Simulation summary

Compound	Space group	System	Method	Remark	Result
a-InZnO (In:Zn = 1:5)	-	In atom (bonded to 5 O; 2.60 Å from the defect) at interstitial H (charge -1; as a hydroxyl; nearest metals Zn at 2.4 Å, Zn at 2.5 Å, In at 2.6 Å, Zn at 2.7 Å and In at 2.9 Å)	LAK on r²SCAN geometries	such values missed their lab check, which had only other elements; a learned potential made the glass; it may ionize in a larger cell; metals trap two of the electrons, and in HSE06 such forms are almost never as stable as charge +1	¹¹⁵In quadrupolar coupling constant C_Q 183 MHz
hydroxylated low-quartz SiO2(0001) with 9.7 geminal Si-OH per nm²	-	etch step (*O)2Si(OH)2 + HF(g) → (*O)2SiF(OH) + H2O(g) (HF replacing OH, with a neighbouring group of the surface as the proton's relay), lateral cell area of 1.44 nm²	r²SCAN+rVV10	not checked against measurements	adsorption energy before reaction (negative if bound) -0.58 eV; overall reaction energy, separated reactants to separated products -0.12 eV; energy change from the separated reactants to the products as adsorbed, desorption not included -0.52 eV; ΔE_des of the gaseous product 0.41 eV
gaseous SiMeEt⁺	-	doublet, cation of: ethyl(methyl)silicon	ωB97X-D3(BJ)	-	distance from the Si centre to the nearest ligand C atom 1.836 Å; maximum Si–C distance (central atom to ligand) 1.845 Å; C–Si–C valence angle 120 °
HfO2	Pca21	Ag on Hf's site, with the pure elements as reservoirs	DFT-HSE06	a hybrid suits this metal reservoir poorly; not checked against measurements	formation energy at the VBM for charge state -3 19.71 eV